Computed values

compound & symmetry & case & theory & result \\
\hline
MgZr & P4/nmm & - & LDA & electronic density of states near the Fermi level (within about 0.2 eV) 0.725 states/eV per atom; mean Fermi velocity ⟨v_F⟩ 3.599 10⁵ m/s \\
hexagonal TaMo3C2N2 & P-6m2, no. 187 & - & r2SCAN+SOC & electronic density of states near the Fermi level (within about 0.4 eV) 0.248 states/eV per atom \\
L12 Fe3Pt & - & Bi_Fe defect, substitution level 1/24 & PBEsol & electronic density of states near the Fermi level (within about 0.4 eV) 1.150 states/eV per atom; spin polarization P close to the Fermi level -26.13 %; total magnetization of the cell 60.82 μB; maximum spin magnetic moment on a single atom 2.777 μB \\
monoclinic HfTaS2Se2 & C2/m, no. 12 & - & HISS & calculated band gap 0.00 eV \\